cubic GaN (space group F-43m, cubic), (111) CTB, rotational twin, periodic images 34 Å apart
functional: HSE06 on r2SCAN geometries
remark: not checked against measurements
theoretical band gap without the fault: 3.017 eV

shorted metal-ferroelectric-metal structure of Pca2_1 Hf0.5Zr0.5O2(111) with Ru(0001) as top and bottom electrodes, 8 cation planes thick, ordered alloy, hcp Ru strained to fit the film, abrupt single-domain model, polarization counted from cubic fluorite, at the interface that the polarization points toward
functional: r2SCAN+rVV10
remark: not checked against measurements
areal density of contacts from the film's Hf to the electrode's Ru: 13.3 per nm²
shortest length of contacts from the film's Hf to the electrode's Ru: 3.00 Å
mean length of contacts from the film's Hf to the electrode's Ru: 3.30 Å

Σ31 (7-32)[11-2] symmetric tilt grain boundary in fcc Ir
functional: GGA-PBEsol
remark: not checked against measurements
work of separation: 4.96 J/m²

F at the Mo(110)/N-terminated wurtzite AlN(000-1) coincidence interface, minimum-energy interstitial site, 1 solute atom/0.84 nm², supercell matching 6:5 surface cells, rotation θ = 19.5°, ε(AlN) = 1.4%, -0.6%
functional: r²SCAN
remark: not checked against measurements; an idealized interface, with no sites tried inside the AlN
segregation energy from a substitutional site in bulk Mo (negative if bound): -2.50 eV

B3-type Al0.75Sc0.25N with cation-site occupancies of 8.33% Zn and 8.33% Si, zero stress, one Al28Sc12Si4Zn4N48 special quasirandom structure (SQS)
functional: r2SCAN+rVV10
mean Bader charge of Al: 2.48 e
mean Bader charge of Sc: 1.86 e
mean Bader charge of Zn: 1.06 e
mean Bader charge of Si: 3.12 e
mean Bader charge of N: -2.26 e

the aqueous cleavage of the Ge-Si bond of GeF3-SiH3 (a cluster model of SiGe) by HF, 3 further explicit waters, etchant at 1 mol/L, an alternative to the lowest path found, associative path
functional: r2SCAN-D4/SMD//B3LYP-D4
remark: this method missed its lab check; ωB97M-V's barriers for Ge and SiGe are far above those from measured etch rates
Gibbs energy barrier at 25 °C (largest rise from the reactants or any minimum reached first): 153.1 kJ/mol

α-quartz SiO2, substitutional carbon impurity at the silicon site paired with a substitutional carbon impurity at the silicon site (C_Si–C_Si), charge +1, C1 symmetry, local vibrational mode: the 2nd highest of 5
functional: r²SCAN
remark: its lab check passed, but had no case like this
isotope shift of the harmonic wavenumber (¹³C in place of ¹²C at both of the defect's C): -40.1 cm-1
isotope shift of the harmonic wavenumber (¹⁸O in place of ¹⁶O at an O 1.27 Å from the defect's C): -16.0 cm-1

gas-phase electron-impact dissociative ionization e + RuFCl → RuCl⁺ + F + 2e
functional: PBE0-D3(BJ)//ωB97X-D3(BJ)
remark: not checked against measurements
thermochemical threshold energy at 0 K: 12.96 eV

first transition state in the aqueous cleavage of the Si-O bond of SiH2(SiH3)-OH (a cluster model of silicon) by HF with H3O⁺, 3 further explicit waters, etchant at 1 mol/L, its parts already together, associative path; at this point: Si-F forms and 2 H transfers
functional: B3LYP-D4/C-PCM
Si-O distance (bond to the leaving group): 1.796 Å
magnitude of the imaginary frequency: 263 cm-1
Si-F distance (forming bond): 2.089 Å
angle between the forming bond and the bond to the leaving group: 176 degrees

gas-phase ligand exchange Pt(CH3)2(cod) + AlH3 → PtH(CH3)(cod) + AlH2(CH3), cod: 1,5-cyclooctadiene
functional: transition-state theory with Eckart tunneling on r2SCAN-D4//ωB97X-D3(BJ)
remark: not checked against measurements; one step's saddle wasn't found in DFT; overstated, as the saddle lies below the reactants
log10 of the rate constant in cm³ molecule⁻¹ s⁻¹ (100 °C, high-pressure limit): -9.4
log10 of the rate constant in cm³ molecule⁻¹ s⁻¹ (200 °C, high-pressure limit): -9.4
log10 of the rate constant in cm³ molecule⁻¹ s⁻¹ (300 °C, high-pressure limit): -9.7
log10 of the rate constant in cm³ molecule⁻¹ s⁻¹ (400 °C, high-pressure limit): -10.2

GaCl3 adsorbed on a bare CoSi2(111) slab with a Si-Co-Si surface trilayer, adsorbed as the whole molecule, 0.91 per square nanometre
functional: r2SCAN+rVV10
remark: not checked against measurements; partly dissociated, with a bond stretched by over 18%; counts from the monomer, though the vapour can be largely dimers; at best metastable, as a reacted form is lower in r2SCAN+rVV10
adsorption energy (negative if bound): -2.27 eV

SiMe3Cl adsorbed on fluorinated bixbyite In2O3(111), with 3.4 bridging F per nm², coverage 0.56 per nm², reacted: split into SiC3H9F (with F from the surface, unbound) and Cl (on In), 1 Si-Cl bond opened
functional: RPBE-D3//r2SCAN+rVV10
remark: not checked against measurements; other products may be lower
reactive adsorption energy from the gas (negative if exothermic): -1.62 eV

the gas-phase dissociative electron attachment e⁻ + InCl2(NSi2H6) → InCl(NSi2H6)⁻ + Cl
functional: PBE0-D3(BJ)//ωB97X-D3(BJ)
remark: not checked against measurements
thermochemical threshold energy at 0 K: 0.56 eV

the gas-phase dissociation IrCp(OH2) → Ir(OH2) + Cp
functional: ωB97M-V//ωB97X-D3(BJ)
remark: not checked against measurements; includes a large, rough spin-orbit shift; a ground state's spin is unsure
bond dissociation energy at 0 K: 3.44 eV

the reaction Ru(PhEt)(chd)* → Ru(chd)* + PhEt* on Ru(0001), PhEt: ethylbenzene, chd: 1,3-cyclohexadiene
functional: rev-vdW-DF2
remark: this method puts whole depositions too far uphill
reaction energy (each species adsorbed separately): -2.46 eV

bare C54 TiSi2(001) surface, reaction MoCl5 → MoCl4* + Cl* at a full inhibitor layer of butanal (bound by butanal → C4H7O* + H*; 3.8 per nm²), less one molecule per cell,, 1.57 nm² periodic slab, gas held at 10 Pa
functional: transition-state theory on r2SCAN+rVV10
remark: not checked against measurements; an unconfirmed saddle; other bonds change too; the inhibitors move aside, over an unknown barrier; the slab has a lower form; with estimated vibrations
log10 of the net rate per site in s⁻¹, ignoring competing reactions (250 °C): 4.1
log10 of the net rate per site in s⁻¹, ignoring competing reactions (400 °C): 4.1
log10 of the net rate per site in s⁻¹, ignoring competing reactions (550 °C): 4.0

a free-standing (010) film of 4 cation layers cut from non-polar orthorhombic (Pbcn) HfO2, indexed on a 4.9 × 5.7 × 5.2 Å cell, bare
functional: r2SCAN+rVV10
remark: not checked against measurements
spacing between cation layers 1 and 2 (counted from the surface, mean of both faces): 2.787 Å
spacing between cation layers 2 and 3 (counted from the surface, mean of both faces): 2.826 Å

SiF2 adsorbed on the (0001) face of β-Si3N4 carrying 6.0 × 10¹⁴ cm⁻² NH2 and 6.0 × 10¹⁴ cm⁻² NH, coverage 0.67 per nm², reacted: SiNH2F2 (with NH2 from the surface, on Si)
functional: ωB97M-V//r2SCAN+rVV10
remark: not checked against measurements; other products may be lower
reactive adsorption energy from the gas (negative if exothermic): -1.59 eV

bare Ru(0001) against SiOCH (modelled by methylated amorphous SiO2 with 2.8 Si-CH3 and 1.4 OH per nm²), initial uptake of bis(ethylcyclopentadienyl)ruthenium after the inhibitor CF3COOH (100 Pa; a layer with a one-molecule gap in each cell wherever it stays), p_precursor = 10 Pa
functional: transition-state theory on r2SCAN+rVV10 (no better than guessing on published processes)
remark: this method missed its lab check on sticking probabilities; first steps on ideal surfaces, not a film's selectivity; one patch of a glass that a learned potential made; the limits are for a further step that takes 1 s or no time; the slab may have a lower form; this approach missed its lab check on selectivity
lower limit of log10 of the uptake rate on Ru(0001) over that on SiOCH (150 °C): 4.6
upper limit of log10 of the uptake rate on Ru(0001) over that on SiOCH (150 °C): 8.6

alpha-Al2O3, aluminum vacancy paired with a substitutional nitrogen impurity at the oxygen site (V_Al–N_O), charge -3, spin 1/2, about C1 symmetry, nucleus: Al with 6 O at 1.91 to 1.92 Å, part of the defect, 3.71 Å from the atom with the most spin
functional: HSE
remark: the isotropic part lacks core polarization
isotropic ²⁷Al hyperfine coupling a: -0.32 MHz
axial ²⁷Al hyperfine coupling b (A∥ = a + 2b): 0.41 MHz

the reaction Cu(C2H5)* → Cu(C2H4)* + H* on Al-terminated θ-CuAl2(001)
functional: r2SCAN+rVV10//rev-vdW-DF2
remark: the same calculation in rev-vdW-DF2 missed its lab check; the barrier may be too low, as DFT didn't follow the whole path
activation barrier from the adsorbed reactant: 0.71 eV

gas-phase ion-pair formation e⁻ + CuCp(N2) → CuCp⁻ + N2⁺ + e⁻
functional: ωB97M-V//ωB97X-D3(BJ)
remark: not checked against measurements; a structure keeps a stray imaginary mode
thermochemical threshold energy at 0 K: 16.16 eV

pristine anatase TiO2(101), ordered monolayer of the phosphonic acid C8H19O3P (R-PO(OH)2 → RPO3H* + H*, R = octyl, H* on a surface anion)
functional: rev-vdW-DF2
remark: not checked against measurements; a small difference, which magnifies errors
reaction energy per added molecule (on going from 2.58 to 3.45 per nm², negative if favourable): -2.6 eV

adsorbed AlH2(CH3) on Al-terminated Al3Ti(110)
functional: r2SCAN+rVV10//rev-vdW-DF2
remark: the same calculation in rev-vdW-DF2 missed its lab check on binding energies
harmonic free energy of adsorption at 10 Pa (200 °C): -0.88 eV
harmonic free energy of adsorption at 10 Pa (300 °C): -0.61 eV
harmonic free energy of adsorption at 10 Pa (400 °C): -0.34 eV